Calculated properties

- Li2BiTa3S6 (C2/m): HSE06 with spin-orbit coupling band gap by HSE06 with spin-orbit coupling 0.00 eV, inversion energy by HSE06 (negative if inverted) -0.25 eV, topological band gap by HSE06 0.00 eV
- SnSbTe (P-3m1): HSE06 with spin-orbit coupling band gap by HSE06 with spin-orbit coupling 0.03 eV, inversion energy by HSE06 (negative if inverted) -0.79 eV